Calculations on the reaction Hf(NMe2)4 → HfC8H24N4(H)* (in which the surface's O-H bond parts, with what it took from the surface in brackets; Hf(NMe2)4 = tetrakis(dimethylamido)hafnium) at a full inhibitor layer of phenylphosphonic acid (bound by PhPO3H2 + OH* → PC6H5O3* + H* + H2O; 3.3 per nm²) on a-HfO₂ (6.7 OH/nm²) (1.19 nm² cell, gas at 10 Pa) with transition-state theory on rev-vdW-DF2//r2SCAN+rVV10 (remark: not checked against measurements; one patch of a glass that a learned potential made; the product can fall back, so it assumes a further step that takes 1 s; with estimated vibrations) yield a log10(net TOF / s⁻¹) at 150 °C, without competing reactions of -19.2, a log10(net TOF / s⁻¹) at 250 °C, without competing reactions of -19.5 and a log10(net TOF / s⁻¹) at 350 °C, without competing reactions of -19.7.
Calculations on the reaction Ru(tmm)(CO)3 → Ru(tmm)(CO)2* + CO* (Ru(tmm)(CO)3 = tricarbonyl(trimethylenemethane)ruthenium) at a full inhibitor layer of benzoic acid (bound by PhCOOH → C7H5O2* + ½ H2; 5.6 per nm²), less one molecule per cell, on bare TiN(100) slab (1.78 nm² cell, gas at 10 Pa) with transition-state theory on rev-vdW-DF2//r2SCAN+rVV10 (remark: not checked against measurements; from a constrained structure, not a true saddle; other bonds change too; the final products' energy is unknown; with estimated vibrations) yield a log10(net TOF / s⁻¹) at 150 °C, without competing reactions of -50.8, a log10(net TOF / s⁻¹) at 250 °C, without competing reactions of -41.6 and a log10(net TOF / s⁻¹) at 350 °C, without competing reactions of -35.3.
Calculations on the reaction O-H* + Ru(acac)2(CO)2 → O-Ru(acac)(CO)2* + Hacac (Ru(acac)2(CO)2 = bis(acetylacetonato)dicarbonylruthenium) at a full inhibitor layer of (dimethylamino)trimethylsilane (bound by SiMe3(NMe2) + H* → SiC3H9* + C2H7N; 2.8 per nm²), less one molecule per cell, on amorphous SiO2 with 4.1 OH per nm² (1.45 nm² cell, gas at 10 Pa) with transition-state theory on r2SCAN+rVV10 (remark: not checked against measurements; crowded by its periodic images; from a constrained structure, not a true saddle; one patch of a glass that a learned potential made; the slab has a lower form; the top may be a constrained point on the way into the layer; with estimated vibrations) yield a log10(net TOF / s⁻¹) at 150 °C, without competing reactions of -7.8, a log10(net TOF / s⁻¹) at 250 °C, without competing reactions of -6.6 and a log10(net TOF / s⁻¹) at 350 °C, without competing reactions of -6.1.
Calculations on the reaction Ru(EtCp)(dmpd) → C14H19Ru* + H* (by C-H scission; Ru(EtCp)(dmpd) = (2,4-dimethylpentadienyl)(ethylcyclopentadienyl)ruthenium) at a full inhibitor layer of ethanol (bound by EtOH → C2H5O* + ½ H2; 5.7 per nm²), less one molecule per cell, on bare ruthenium(0001) (1.57 nm² cell, gas at 10 Pa) with transition-state theory on rev-vdW-DF2//r2SCAN+rVV10 (remark: not checked against measurements; assumes that the H is carried off; the inhibitors move aside, over an unknown barrier; with estimated vibrations) yield a log10(net TOF / s⁻¹) at 150 °C, without competing reactions of -11.6, a log10(net TOF / s⁻¹) at 250 °C, without competing reactions of -9.6 and a log10(net TOF / s⁻¹) at 350 °C, without competing reactions of -8.2.
Calculations on the reaction HfCp(NMe2)3 → C11H22HfN3* + H* (by C-H scission; HfCp(NMe2)3 = (cyclopentadienyl)tris(dimethylamido)hafnium) at a full inhibitor layer of (dimethylamino)dimethyl(octyl)silane (bound by SiMe2(nOct)(NMe2) → SiC11H26N* + CH3*; 1.3 per nm²), less one molecule per cell, on bare tungsten(110) (1.48 nm² cell, gas at 10 Pa) with transition-state theory on optB88-vdW//r2SCAN+rVV10 (remark: not checked against measurements; assumes that the H is carried off; the inhibitors move aside, over an unknown barrier; with estimated vibrations) yield a log10(net TOF / s⁻¹) at 150 °C, without competing reactions of 3.9, a log10(net TOF / s⁻¹) at 250 °C, without competing reactions of 4.0 and a log10(net TOF / s⁻¹) at 350 °C, without competing reactions of 3.0.
Calculations on the reaction Hf(MeCp)2Me2 → C14H19Hf* + H* (by C-H scission; Hf(MeCp)2Me2 = dimethylbis(methylcyclopentadienyl)hafnium) at a full inhibitor layer of butanethiol (bound by BuSH → C4H9S* + ½ H2; 6.1 per nm²), less one molecule per cell, on bare copper(111) (1.48 nm² cell, gas at 10 Pa) with transition-state theory on r2SCAN+rVV10 (remark: not checked against measurements; a product has no bond to the surface, and might desorb; an unconfirmed saddle; assumes that the H is carried off; with estimated vibrations) yield a log10(net TOF / s⁻¹) at 150 °C, without competing reactions of -26.5, a log10(net TOF / s⁻¹) at 250 °C, without competing reactions of -21.6 and a log10(net TOF / s⁻¹) at 350 °C, without competing reactions of -18.1.
Calculations on the reaction C8H17S* → C8H17* + S* at a full inhibitor layer of 1-octanethiol (bound by OctSH → C8H17S* + ½ H2; 5.9 per nm²) on bare molybdenum(110) (1.54 nm² cell) with transition-state theory on optB88-vdW//r2SCAN+rVV10 (remark: r2SCAN+rVV10 missed its lab check on layers' densities and losses; the product can fall back, so it assumes a further step that takes 1 s; the products may lie far above their lowest places; with estimated vibrations) yield a log10(net TOF / s⁻¹) at 150 °C, without competing reactions of -1.6, a log10(net TOF / s⁻¹) at 250 °C, without competing reactions of -1.3, a log10(net TOF / s⁻¹) at 350 °C, without competing reactions of -1.2 and a log10(net TOF / s⁻¹) at 450 °C, without competing reactions of -1.0.